Task: estimate the r2SCAN meta-GGA result for LaNi₂Si [R3̄m, No. 166].
Answer: optical absorption per unit volume of a small spherical particle in water between 400 and 700 nm 21 μm²/μm³ and optical absorption per unit volume of a small spherical particle in water between 700 and 1350 nm 5.3 μm²/μm³

Task: estimate the r2SCAN meta-GGA result for Fe₂WAl [P4/mmm, No. 123].
Answer: average volume per atom 13.0 Å³ per atom